compound; case; functional; binding energy (positive if they attract) (Al_Hf(-1) + N_O(+4) → Al_Hf–N_O(+3)) [eV]; binding energy (positive if they attract) (Al_Hf(-1) + N_O(-1) → Al_Hf–N_O(-2)) [eV]
baddeleyite-type HfO2; aluminum–nitrogen complex (Al_Hf–N_O); HSE06; 3.17; -0.32